DFT results

Calculations on Sr2CaMoO6 (C2/m, no. 12) with GGA-PBEsol yield a compression modulus of 123 GPa.

Calculations on In3Al5P6Sb2 (R3m, no. 160) with r2SCAN+rVV10 (remark: doubtful: it includes the strain energy of another functional's geometry) yield an E_f of -0.4 eV atom⁻¹.

With SevenNet-0 (machine-learned potential), we obtain for CoNi2Ga3 (P4/mmm) (at 4 GPa) a lowest Γ-point phonon frequency excluding acoustic modes (imaginary reported as negative) of 102.8 1/cm.

Calculations on indium monobismuthide (P4/nmm, no. 129) ((001)-plane biaxial strain: +2.4%) with r2SCAN-L yield an avg. in-plane stress (+ = tension) of 1.085 GPa.

Calculations on Ta5NbN6 (P-6, no. 174) with HSE (remark: doubtful: it includes the strain energy of another functional's geometry) yield an E_f of -1.3 eV atom⁻¹.

Calculations on MgLa2Y (I-4m2) with HISS yield a mean Fermi velocity ⟨v_F⟩ of 2.737 10⁵ m/s.

With BLYP, we obtain for YAlO2S (P4mm, no. 99) a mean atomic volume of 15 Å³ per atom.

Calculations on La4Ti4SiGeO18 (Cm) with HISS (remark: doubtful) yield a hole effective mass m_h* harmonically averaged over directions of 2.393 m_e.

Calculations on Cd3PBr2Cl (Pm) with GGA-PBEsol yield a mean distance d_avg of the 4 nearest atoms from the P site of 2.454 Å.

With r²SCAN, we obtain for ZnGaAsS (R3m, no. 160) ((0001)-plane biaxial strain: +1.5%) a lattice parameter a of 3.980 Å, a c of 19.02 Å, a mass density of 4.621 g cm⁻³, a mean NN distance of 2.388 Å, a shortest As–neighbor distance in the first coordination shell of 2.430 Å and a longest As–X distance (X = first-shell neighbor) of 2.430 Å.

With rSCAN, we obtain for SrYAu2Zn2 (P-3m1, no. 164) (remark: doubtful: it includes the strain energy of another functional's geometry) an E_f of -0.7 eV atom⁻¹.

With r²SCAN, we obtain for SrCdSSe (R3m) an E_f of -1.5 eV atom⁻¹.